Calculated properties

Within DFT-HSE06, S₆SnTiZr in R3̄, rhombohedral (R3̄ ordered phase, 0% dissimilar pairs) (remark: doubtful: it includes the strain energy of another functional's geometry) is found to have a configurational energy (R3 ordering taken as zero) of -16.70 meV atom⁻¹.